TiN on nitride planes Al·Al·Al·Al·Al·Al·Al on GaN at +0% strain, In in channel plane 3 | LDA (remark: planes in order from the GaN) | two-dimensional carrier density n2D: 8.88 10¹²/cm² | mean energy barrier height: 2.05 eV | minimum intralayer buckling δ_min of the nitride planes: 0.55 Å | depth of the two-dimensional electron gas: 5.56 Å